{"compound": "tetragonal Ba₄Mo₃O₁₀", "space_group": "I4/mmm", "system": "(101)-oriented surface, top layer O, then Ba, O, Ba and O and, on the other side, top layer Ba, then O", "method": "r²SCAN", "mean surface energy γ [J m-2]": 1.23, "average isotropic surface stress (positive = tensile) [N/m]": 1.5}